First-principles data

AlAuTi (11-20) (space group P63/mmc), 8.8-Å-thick slab / HSE06 hybrid DFT / theoretical energy gap 0.00 eV
InB3N4 (space group P3m1), (11-20) surface, 6.9 Å film / HSE12s / theoretical energy gap 1.17 eV